the gas-phase dissociation ScCl3(AsH3)⁻ → ScCl3⁻ + AsH3 was studied in ωB97M-V//ωB97X-D3(BJ) (remark: not checked against measurements), where its reaction energy for dissociation at 0 K equals 0.08 eV.
the reaction 2 CoCp(CO)2(g) + 9 AlH3(N(CH3)3)(g) → Co2Al9(s) + 2 CpH(g) + 9 N(CH3)3(g) + 4 CO(g) + 25/2 H2(g) was studied in ωB97M(2) with measured sublimation enthalpies and rev-vdW-DF2's formation energy of the solid (remark: the same calculation in ωB97M-V missed its lab check), where its heat of reaction at 298 K (ΔH) equals 3.82 eV.